Compound & Space group & System & Method & Remark & Result \\
\hline
tetragonal tetrapalladium sulfide (Pd4S) & P-421c & r2SCAN lattice parameters and atomic positions & r2SCAN & - & areal ballistic conductance for transport normal to the (001) plane 0.252 ×10¹⁵ S/m²; areal ballistic conductance for transport normal to the (100) plane 0.380 ×10¹⁵ S/m²; areal ballistic conductance for transport normal to the (110) plane 0.401 ×10¹⁵ S/m²; areal ballistic conductance for transport normal to the (101) plane 0.346 ×10¹⁵ S/m²; areal ballistic conductance for transport normal to the (111) plane 0.370 ×10¹⁵ S/m² \\
tetragonal La3N6Nb2 & I4/mmm & r2SCAN lattice parameters and atomic positions & LAK & - & areal ballistic conductance for transport normal to the (001) plane 0.0316 ×10¹⁵ S/m²; areal ballistic conductance for transport normal to the (100) plane 0.245 ×10¹⁵ S/m²; areal ballistic conductance for transport normal to the (110) plane 0.262 ×10¹⁵ S/m²; areal ballistic conductance for transport normal to the (101) plane 0.240 ×10¹⁵ S/m²; areal ballistic conductance for transport normal to the (111) plane 0.259 ×10¹⁵ S/m² \\
cubic GaNb4S8 & F-43m & r2SCAN lattice parameters and atomic positions & HSE06 & - & areal ballistic conductance for transport normal to the (001) plane 0.182 ×10¹⁵ S/m²; areal ballistic conductance for transport normal to the (110) plane 0.171 ×10¹⁵ S/m²; areal ballistic conductance for transport normal to the (111) plane 0.166 ×10¹⁵ S/m² \\
tetragonal Cu4S3Tl & P4/mmm & r2SCAN lattice parameters and atomic positions & PBEsol & - & areal ballistic conductance for transport normal to the (001) plane 0.148 ×10¹⁵ S/m²; areal ballistic conductance for transport normal to the (100) plane 0.330 ×10¹⁵ S/m²; areal ballistic conductance for transport normal to the (110) plane 0.301 ×10¹⁵ S/m²; areal ballistic conductance for transport normal to the (101) plane 0.312 ×10¹⁵ S/m²; areal ballistic conductance for transport normal to the (111) plane 0.293 ×10¹⁵ S/m² \\
hexagonal Lu8Te & P-62m & r2SCAN lattice parameters and atomic positions & HSE06 & - & areal ballistic conductance for transport normal to the (0001) plane 0.527 ×10¹⁵ S/m²; areal ballistic conductance for transport normal to the (10-10) plane 0.200 ×10¹⁵ S/m²; areal ballistic conductance for transport normal to the (11-20) plane 0.202 ×10¹⁵ S/m²; areal ballistic conductance for transport normal to the (10-11) plane 0.487 ×10¹⁵ S/m² \\
Mo2CoB2 & Immm & r2SCAN structure, axes a < b < c & HSE06 & - & areal ballistic conductance for transport normal to the (001) plane 0.562 ×10¹⁵ S/m²; areal ballistic conductance for transport normal to the (100) plane 0.692 ×10¹⁵ S/m²; areal ballistic conductance for transport normal to the (010) plane 0.902 ×10¹⁵ S/m²; areal ballistic conductance for transport normal to the (110) plane 0.749 ×10¹⁵ S/m²; areal ballistic conductance for transport normal to the (101) plane 0.681 ×10¹⁵ S/m²; areal ballistic conductance for transport normal to the (011) plane 0.814 ×10¹⁵ S/m² \\
orthorhombic CaCuIn2 & Cmcm & crystal structure from r2SCAN, cell edges a, c, b in order of increasing length & r2SCAN & - & areal ballistic conductance for transport normal to the (001) plane 0.356 ×10¹⁵ S/m²; areal ballistic conductance for transport normal to the (100) plane 0.420 ×10¹⁵ S/m²; areal ballistic conductance for transport normal to the (010) plane 0.331 ×10¹⁵ S/m²; areal ballistic conductance for transport normal to the (110) plane 0.420 ×10¹⁵ S/m²; areal ballistic conductance for transport normal to the (101) plane 0.413 ×10¹⁵ S/m²; areal ballistic conductance for transport normal to the (011) plane 0.367 ×10¹⁵ S/m² \\
hexagonal MoNiP & P-62m & r2SCAN lattice parameters and atomic positions & r2SCAN + spin-orbit coupling & - & areal ballistic conductance for transport normal to the (0001) plane 0.423 ×10¹⁵ S/m²; areal ballistic conductance for transport normal to the (10-10) plane 0.451 ×10¹⁵ S/m²; areal ballistic conductance for transport normal to the (11-20) plane 0.452 ×10¹⁵ S/m²; areal ballistic conductance for transport normal to the (10-11) plane 0.441 ×10¹⁵ S/m² \\
tetragonal B2GeIr5Mg2 & P4/mbm & r2SCAN lattice parameters and atomic positions & PBEsol & - & areal ballistic conductance for transport normal to the (001) plane 0.370 ×10¹⁵ S/m²; areal ballistic conductance for transport normal to the (100) plane 0.223 ×10¹⁵ S/m²; areal ballistic conductance for transport normal to the (110) plane 0.212 ×10¹⁵ S/m²; areal ballistic conductance for transport normal to the (101) plane 0.360 ×10¹⁵ S/m²; areal ballistic conductance for transport normal to the (111) plane 0.352 ×10¹⁵ S/m² \\
epsilon-Au3In & - & crystal structure from r2SCAN, cell edges a, c, b in order of increasing length & HSE06 & - & areal ballistic conductance for transport normal to the (001) plane 0.729 ×10¹⁵ S/m²; areal ballistic conductance for transport normal to the (100) plane 0.822 ×10¹⁵ S/m²; areal ballistic conductance for transport normal to the (010) plane 0.812 ×10¹⁵ S/m²; areal ballistic conductance for transport normal to the (110) plane 0.842 ×10¹⁵ S/m²; areal ballistic conductance for transport normal to the (101) plane 0.805 ×10¹⁵ S/m²; areal ballistic conductance for transport normal to the (011) plane 0.775 ×10¹⁵ S/m² \\
Ta3Ga2 & P4/mbm & r2SCAN structure & r2SCAN + spin-orbit coupling & - & areal ballistic conductance for transport normal to the (001) plane 0.548 ×10¹⁵ S/m²; areal ballistic conductance for transport normal to the (100) plane 0.300 ×10¹⁵ S/m²; areal ballistic conductance for transport normal to the (110) plane 0.285 ×10¹⁵ S/m²; areal ballistic conductance for transport normal to the (101) plane 0.497 ×10¹⁵ S/m²; areal ballistic conductance for transport normal to the (111) plane 0.462 ×10¹⁵ S/m² \\
LiNi2Sn & Fm-3m & - & RPBE & not checked against measurements; the lattice has imaginary phonons at 295 K in one or more functionals & areal ballistic conductance for transport normal to the (001) plane 0.975 ×10¹⁵ S/m²; areal ballistic conductance for transport normal to the (110) plane 0.983 ×10¹⁵ S/m²; areal ballistic conductance for transport normal to the (111) plane 1.01 ×10¹⁵ S/m²; direction-averaged specific Sharvin conductance 0.986 ×10¹⁵ S/m² \\
orthorhombic Al6Fe & Cmcm & DFT-r2SCAN optimised structure, b_0 < a_0 < c_0 & LAK & - & areal ballistic conductance for transport normal to the (001) plane 0.364 ×10¹⁵ S/m²; areal ballistic conductance for transport normal to the (100) plane 0.165 ×10¹⁵ S/m²; areal ballistic conductance for transport normal to the (010) plane 0.397 ×10¹⁵ S/m²; areal ballistic conductance for transport normal to the (110) plane 0.323 ×10¹⁵ S/m²; areal ballistic conductance for transport normal to the (101) plane 0.281 ×10¹⁵ S/m²; areal ballistic conductance for transport normal to the (011) plane 0.397 ×10¹⁵ S/m² \\
tetragonal Hf2Pt3 & I4/mmm & r2SCAN lattice parameters and atomic positions & PBEsol & the lattice has imaginary phonons at 295 K in one or more functionals & areal ballistic conductance for transport normal to the (001) plane 0.447 ×10¹⁵ S/m²; areal ballistic conductance for transport normal to the (100) plane 0.584 ×10¹⁵ S/m²; areal ballistic conductance for transport normal to the (110) plane 0.613 ×10¹⁵ S/m²; areal ballistic conductance for transport normal to the (101) plane 0.583 ×10¹⁵ S/m²; areal ballistic conductance for transport normal to the (111) plane 0.613 ×10¹⁵ S/m² \\
hexagonal BiIn2 & P63/mmc & r2SCAN lattice parameters and atomic positions & r2SCAN + spin-orbit coupling & without dispersion, so weakly bound layers or chains may lie too far apart & areal ballistic conductance for transport normal to the (0001) plane 0.481 ×10¹⁵ S/m²; areal ballistic conductance for transport normal to the (10-10) plane 0.445 ×10¹⁵ S/m²; areal ballistic conductance for transport normal to the (11-20) plane 0.464 ×10¹⁵ S/m²; areal ballistic conductance for transport normal to the (10-11) plane 0.488 ×10¹⁵ S/m² \\
hexagonal CLu5Si3 & P63/mcm & r2SCAN lattice parameters and atomic positions & PBEsol & - & areal ballistic conductance for transport normal to the (0001) plane 0.422 ×10¹⁵ S/m²; areal ballistic conductance for transport normal to the (10-10) plane 0.210 ×10¹⁵ S/m²; areal ballistic conductance for transport normal to the (11-20) plane 0.210 ×10¹⁵ S/m²; areal ballistic conductance for transport normal to the (10-11) plane 0.360 ×10¹⁵ S/m² \\